formula  system  theory  remark  result
free-standing cubic (P-43m) ZrO2(111) slab with 5 cation layers  at +1.5% biaxial strain, bare, held to its symmetry  r2SCAN+rVV10  this method missed its lab check; keeps its phase only while its symmetry is held  cation layer 1–2 spacing change vs. bulk (layer 1 on the higher-E_vac side) -1.5 %; cation layer 2–3 spacing change vs. bulk (layer 1 on the higher-E_vac side) 0.2 %; cation layer 3–4 spacing change vs. bulk (layer 1 on the higher-E_vac side) 0.1 %; cation layer 4–5 spacing change vs. bulk (layer 1 on the higher-E_vac side) -1.5 %
a free-standing (100) film of 6 cation layers cut from antipolar orthorhombic (Pbca) HfO2  indexed on a 10.0 × 5.2 × 5.0 Å cell, bare  r2SCAN+rVV10  this method missed its lab check  expansion (+) or contraction (−) of the 1–2 cation layer spacing relative to bulk (numbering starts at the outermost layer, both faces averaged) -2.2 %; expansion (+) or contraction (−) of the 2–3 cation layer spacing relative to bulk (numbering starts at the outermost layer, both faces averaged) 0.2 %; expansion (+) or contraction (−) of the 3–4 cation layer spacing relative to bulk (numbering starts at the outermost layer, both faces averaged) -0.1 %
unsupported (101) nanosheet comprising 8 cationic layers of orthorhombic Pca21-Hf0.5Zr0.5O2  polar axis along c, alternating Hf and Zr planes, 1 H2O adsorbed on each surface and 1 H⁺ transferred from the positive to the negative surface per 37 Å² cell  r2SCAN+rVV10  not checked against measurements  Δd_1,2/d_bulk (cation layers counted from the positive-polarization face) -9.3 %; Δd_2,3/d_bulk (cation layers counted from the positive-polarization face) 1.2 %; Δd_3,4/d_bulk (cation layers counted from the positive-polarization face) 0.5 %; Δd_4,5/d_bulk (cation layers counted from the positive-polarization face) -0.3 %; Δd_5,6/d_bulk (cation layers counted from the positive-polarization face) -1.0 %; Δd_6,7/d_bulk (cation layers counted from the positive-polarization face) 2.0 %